DFT results

At the DD-PBE0 on HSE06 geometries level, interstitial H in α-Al2O3 (R-3c) (charge 0, spin 1/2, about S6 symmetry, nucleus: Al with 6 O at 1.89 to 1.97 Å and 1 H at 1.93 Å, 1.93 Å from the atom with the most spin, mean of 2 alike) (remark: this charge is never the stable one) shows a quadrupole coupling eQVzz/h of ²⁷Al of 0.70 MHz and a net spin on the atom (in its Voronoi cell) of 0.003 electrons.
At the DD-PBE0 on HSE06 geometries level, interstitial N in wurtzite AlN (P63mc) (charge +1, spin 1, about Cs symmetry, nucleus: Al with 4 N at 1.84 to 1.90 Å, 1.9 Å from the atom with the most spin) shows a quadrupole coupling eQVzz/h of ²⁷Al of 13.0 MHz and a net spin on the atom (in its Voronoi cell) of 0.028 electrons.